Within HSE06, dizinc stannate (P4_122) is found to have a calculated band gap of 3.28 eV. a (103)-oriented Al2GaFeMn2 surface (P4/mmm) (slab: large) was studied in r2SCAN, where its ΔE_H* (r2SCAN) equals -0.50 eV. ordered Zr3Si2Se0.25S0.75 (P-1) was studied in r2SCAN, where its mean atomic volume equals 17.9 A^3/atom. The (100) surface of AcCu3 (Immm) was studied in r2SCAN+rVV10, where its workfunction equals 3.37 eV. Within r2SCAN, Co3AlB (Pm-3m) (remark: the magnetic order is undecided) is found to have a total magnetic moment per atom of 0.00 μB per atom. Within HSE06, MgHgZn2Te4 (I-42m) is found to have a calculated band gap of 1.88 eV. SnCaBa (Pnma) was studied in r2SCAN, where its volumetric mass density equals 4.30 g/cm^3, its ΔE vs. competing phases equals -58 meV per atom and its atomization energy per atom equals 3.29 eV/atom. Within HSE06, Ga2ZnIr (P4_2/mnm) is found to have a mean atomic volume of 17.6 A^3/atom. Within r2SCAN+rVV10, ordered MgSn0.5Si0.5As2 (I-4) is found to have an elongation of the equilibrium morphology of 1, a flatness of the minimum-surface-energy crystal shape of 1.06, a Wulff area ratio A_{hkl}/A_total for the dominant form of 35 %, a mean surface energy of the equilibrium morphology of 0.84 J/m2, a nanoparticle formation energy (size 5 nm) of -0.234 eV/atom and a Wadell sphericity of the Wulff polyhedron of 0.94. Within r2SCAN, a (001)-oriented AlBiO3 surface (Pcca) is found to have a surface energy σ of 0.71 J/m2. Within r2SCAN+rVV10, PbSn3S4O16F8 (P1) is found to have a ΔE_f of -1.76 eV/atom. Within r2SCAN+rVV10, a (011)-oriented CrVO4-type indium orthovanadate surface is found to have an IP of 7.94 eV. Within r2SCAN+rVV10, Ga12MgLa5Ba2 (R-3m) is found to have a G-modulus of 37 GPa and a Young's modulus E of 89 GPa. In experiments on BPS4 (α, orthorhombic, I222), the density is 1.98 g/cm³ (experimental, not X-ray). boron thiophosphate (P2_1) was studied in r2SCAN+rVV10, where its volumetric mass density equals 2.34 g/cm^3, its ΔE vs. competing phases equals -27 meV per atom and its atomization energy per atom equals 4.04 eV/atom. P on S's site in LiAgSiS3 (Cc) was studied in the study of a defect (r2SCAN+rVV10, against HSE06's band edges, with one trapped carrier's self-interaction removed), where its defect formation energy E_f (E_F at midgap, most favorable chemical potentials) equals 0.86 eV, its photon energy at the acceptor emission maximum equals 1.96 eV and its classical capture barrier height in the configuration coordinate diagram equals 2.86 eV. Pt3Ta (Pm-3m) was studied in PBEsol, where its volumetric mass density equals 20.62 g/cm^3, its ΔE vs. competing phases equals 184 meV per atom and its Fermi-level density of states equals 1.33 per eV per atom. TiCuCsSeS2 (Cmc2_1) was studied in r2SCAN+rVV10, where its total magnetic moment per atom equals 0.00 μB per atom. Within r2SCAN, a (011)-oriented Ga2RuMg surface (P2_1/c) (remark: on (011), nearest to Ru) is found to have a ΔE‡_diss from H2(g) (r²SCAN) of 0.13 eV, an E_TS(H2 dissociation, r²SCAN) of 0.13 eV and a r2SCAN final-state (FS) energy of H2 split into neighbouring adsorbates of -1.29 eV. HfSc3C3 (Pm-3m) was studied in r2SCAN+rVV10, where its mean atomic volume equals 14.2 A^3/atom. Within r2SCAN, GaMoW2 (P4/nmm) is found to have a total magnetic moment per atom of 0.00 μB per atom. The neutral V(Cu) defect in Al2CuNi (Fm-3m) (Cu-rich) was studied in r2SCAN, where its energy of formation equals 0.25 eV. CaTh4(AsO4)6 (C2) was studied in r2SCAN, where its ε_elec from r2SCAN equals 3.74. Within r2SCAN, Ru2TaMg (Fm-3m) is found to have a total magnetic moment per atom of 0.00 μB per atom. Within r2SCAN, Ag2CdSiS4 (I-4) is found to have a bulk modulus B_0 of 62 GPa.